DFT results

Within RPBE//rev-vdW-DF2, the dissociation of adsorbed (CH3)2NNH2 into adsorbed CH3N(CH2)NH2 and H on O-precovered Mo(110) (10.7 O atoms per nm²) (supercell area of 1.12 nm²) (remark: the layer rearranges into a higher form than its reference, and a lower one may exist; the layer has a lower arrangement that the search missed; the barrier may be too high, as the path starts above the reactants' lowest state) is found to have a forward barrier Ea,fwd, referenced to the adsorbed reactant of 1.94 eV.

the reaction Al(N(CH3)2)2(iPr-amd)* → Al(N(CH3)2)(iPr-amd)* + N(CH3)2* on Al/Cu-terminated η2-CuAl(001) (axes b < c < a) (iPr-amd: N,N'-diisopropylacetamidinate) was studied in optB88-vdW//rev-vdW-DF2 (remark: the same calculation in rev-vdW-DF2 missed its lab check), where its forward barrier Ea,fwd, referenced to the adsorbed reactant equals 0.41 eV and its transition-state level on the energy profile, with the gas-phase reactant as zero equals -2.34 eV.

Within r²SCAN+rVV10//rev-vdW-DF2, the dissociation of adsorbed cyclo[CH(O)CHCHCHCH] into adsorbed Cp and O on Rh(100) (remark: the same calculation in rev-vdW-DF2 missed its lab check) is found to have a forward barrier Ea,fwd, referenced to the adsorbed reactant of 0.78 eV.

Within RPBE//rev-vdW-DF2, acac loss from adsorbed Ir(acac)(CO)2, giving Ir(CO)2* and acac*, over Ir(211) at a precoverage of 7.7 CO per nm² (1.82 nm² cell, acac: acetylacetonate) (remark: an adsorbed state may be short-lived; it may split as it lands; the reactant is unbound in this method, so this means little) is found to have a forward barrier Ea,fwd, referenced to the adsorbed reactant of 0.23 eV.

CHNCH* → CHNC* + H* on Pt(111) was studied in r²SCAN+rVV10//rev-vdW-DF2 (remark: the same calculation in rev-vdW-DF2 missed its lab check), where its forward barrier Ea,fwd, referenced to the adsorbed reactant equals 0.84 eV.

the reaction Sc(Me-amd)Cp2* → Sc(Me-amd)(Cp)* + (Cp)* on Sc/Si-terminated ScSi(010) (axes c < a < b) (Me-amd: N,N'-dimethylacetamidinate) was studied in RPBE//rev-vdW-DF2 (remark: an adsorbate's ring lies on the surface, and has nearly left its metal; the top lies below the separated reactants or products), where its forward barrier Ea,fwd, referenced to the adsorbed reactant equals -0.04 eV.

Within RPBE//rev-vdW-DF2, the reaction Ni(CH2CHCH2)(Cp)* → Ni(CH2CHCH)(Cp)* + H* on Al/Ni-terminated NiAl(110) precovered with 12.8 Al per nm² (supercell area of 0.94 nm²) (remark: the surface itself rearranges) is found to have a forward barrier Ea,fwd, referenced to the adsorbed reactant of 1.01 eV and a transition-state level on the energy profile, with the gas-phase reactant as zero of 0.41 eV.

the reaction Co(EtCp)2* → Co(EtCp)* + (EtCp)* on Co/Si-terminated CoSi2(110) was studied in optB88-vdW//rev-vdW-DF2 (remark: the same calculation in rev-vdW-DF2 missed its lab check; DFT didn't follow the whole path), where its forward barrier Ea,fwd, referenced to the adsorbed reactant equals 1.94 eV and its transition-state level on the energy profile, with the gas-phase reactant as zero equals 0.06 eV.